## low-density amorphous structure of InGaZnO₄ at 5.53 grams per cubic centimetre, Zn atom (neighbours O at 1.91, 1.91, 1.93 and 2.09 Å; nearest metal Zn at 2.87 Å; 2.53 Å from the defect) at interstitial H (charge 0; as H on metal; nearest metals Zn at 1.8 Å, In at 2.4 Å, Zn at 2.5 Å, In at 2.9 Å and Ga at 3.2 Å)
LAK on r²SCAN geometries results
remark: a learned potential made the glass; this form is never the stable one in HSE06
site-projected s spin magnetisation (PAW sphere): -0.002 electrons
p-projected spin density integrated over the atomic PAW sphere: -0.003 electrons
d contribution to the atomic spin moment inside the PAW sphere: 0.002 electrons

## amorphous indium-gallium oxide (3:1 In:Ga), O atom (neighbours In at 2.11 Å (which has 5 O), In at 2.17 Å (5 O), In at 2.28 Å (5 O), In at 2.33 Å (5 O); 2.75 Å from the defect) at an O vacancy (charge +1; the missing O was bonded to 4 In; nearest metals In at 2.0 Å, In at 2.2 Å, In at 2.3 Å, In at 3.0 Å and Ga at 3.2 Å)
LAK on r²SCAN geometries results
remark: a learned potential made the glass; it may ionize in a larger cell; this form is never the stable one in HSE06
site-projected s spin magnetisation (PAW sphere): 0.008 electrons
p-projected spin density integrated over the atomic PAW sphere: 0.051 electrons